{"compound": "Mn_5 on clean GaAs(110)", "system": "lowest total energy among the structures sampled, no cluster-surface reaction", "method": "rev-vdW-DF2", "remark": "the same calculation in r2SCAN+rVV10 missed its lab check; includes a change of depth between the clusters; a larger cell may hold a lower, longer shape; rests on an intact structure that is metastable against reacting with the surface; the flat form isn't level", "dissociation energy into adsorbed 3-atom and 2-atom clusters [eV]": -0.08}